[r²SCAN + spin-orbit coupling] tetragonal Ag2HgSiS4 in #121, electrons as charge carriers (remark: The undoped crystal's own electrons and holes change the coefficient by 10 μV/K or more up to 10¹⁸ per cm³ at 900 K, and the second set's often at heavier doping and lower temperature too. Those values hang on the gap, and on giving electrons and holes the same relaxation time. r2SCAN usually makes a gap too narrow. HSE06 gives these bands a gap of 1.53 eV): Seebeck coefficient at 600 K and a carrier concentration of 1e+18 cm⁻³ = -383 μV/K, Seebeck coefficient at 600 K and a carrier concentration of 1e+19 cm⁻³ = -196 μV/K, Seebeck coefficient at 600 K and a carrier concentration of 1e+20 cm⁻³ = -73 μV/K